DFT results

Au4CoGa (space group No. 65); HSE12; volume: 16.4 Å³/atom
Au2Ga4In (space group No. 12); PET-MAD-S 1.6 (machine-learned potential); volume: 19.6 Å³/atom
CoCu (space group No. 221); DFT-HSE06; calculated band gap: 0.00 eV
cubic Laves phase Co2Ta; DFT (LDA) (remark: doubtful: it includes the strain energy of another functional's geometry); formation energy: -0.27 eV/atom